Computed values

Q: What does r2SCAN give for a vacancy of Mg in MgO in Fm-3m (charge -2) (remark: such values missed their lab check, which had only other elements; the frozen core may make Mg's shifts 10 to 20% too large)?
A: The initial-state Mg 2p core-level shift (CLS) in binding energy vs. pristine bulk, mean over 10 atoms 2.9 Å from the defect centre is -0.83 eV and the initial-state Mg 2p core-level shift (CLS) in binding energy vs. pristine bulk, mean over 2 atoms 4.2 Å from the defect centre is -0.93 eV.